First-principles data

| Compound | Symmetry | Case | Theory | Result |
|---|---|---|---|---|
| CaCN2 | R-3m | T = 600 K | r2SCAN | third- to second-order force ratio F3/F2 in percent at classical thermal displacements 23; percentage contribution of four-phonon processes to the scattering of heat-carrying phonons 53; coherence contribution to lattice thermal conductivity in percent 6 |
| HfP2Se6 | R3 | - | r2SCAN+rVV10 and r2SCAN | maximum e33 over all directions 0.08 C m⁻²; highest longitudinal piezoelectric charge constant d 2.2 pC/N; highest piezoelectric d constant for shear deformation 4.6 pC/N; magnitude of the hydrostatic piezoelectric coefficient dh 0.4 pC/N; effective g33 along the optimum direction 21.4 mV m/N; largest electromechanical coupling k_t² 0.1 % |
| CrMoF6 | R-3 | T = 600 K | r2SCAN+U | phonon thermal conductivity (κph) 5.3 W m⁻¹ K⁻¹; lattice thermal conductivity κl in the absence of isotopic disorder 5.3 W m⁻¹ K⁻¹; lattice thermal conductivity κL for 100 nm grains 4.4 W m⁻¹ K⁻¹; lattice thermal diffusivity (D_lat) 1.7 mm²/s; CV 3.04 MJ/(m³ K); anharmonic phonon line width in % of frequency (heat-capacity-weighted average) 4.0 |
| CuHg2GaSe4 | I-42m | at 300 K | r2SCAN+rVV10 | lattice contribution to the thermal conductivity along a within one grain of size 100 nm 1.0 W m⁻¹ K⁻¹; intragranular κ_lat along the b axis (grain size 100 nm) 1.0 W m⁻¹ K⁻¹; c-axis κph within one 100 nm crystallite 0.50 W m⁻¹ K⁻¹ |